Calculated properties

formula  symmetry  case  functional  remark  isotropic ²⁷Al hyperfine coupling a [MHz]  axial ²⁷Al hyperfine coupling b (A∥ = a + 2b) [MHz]
alpha-Al<sub>2</sub>O<sub>3</sub>  R-3c  complex formed by chlorine at the oxygen position and an aluminum monovacancy, charge -1, spin 1/2, about C1 symmetry, nucleus: Al with 6 O at 1.85 to 1.97 Å, 4.0 Å from the atom with the most spin  HSE06  the isotropic part lacks core polarization  4.15  1.58
w-AlN  -  chlorine at the nitrogen position, charge +1, spin 1/2, about Cs symmetry, nucleus: Al with 4 N at 1.90 to 1.93 Å and 1 Al at 2.59 Å, 2.59 Å from the atom with the most spin, mean of 2 alike  PBEsol on HSE06 geometries  the isotropic part lacks core polarization  15.0  7.71